{"compound": "bare Ru(0001) vs. a-Al2O3 (7.2 OH/nm²)", "system": "initial uptake of bis(acetylacetonato)dicarbonylruthenium with no inhibitor, under 10 Pa of precursor", "method": "transition-state theory on optB88-vdW//r2SCAN+rVV10 (no better than guessing on published processes)", "remark": "r2SCAN+rVV10 missed its lab check on sticking probabilities; first steps on ideal surfaces, not a film's selectivity; one patch of a glass that a learned potential made; the slab has a lower form; this approach missed its lab check on selectivity; uptake on Ru(0001) may be too high", "base-10 logarithm of the uptake rate on Ru(0001) relative to Al2O3 at 250 °C": 9.5, "base-10 logarithm of the uptake rate on Ru(0001) relative to Al2O3 at 350 °C": 8.6}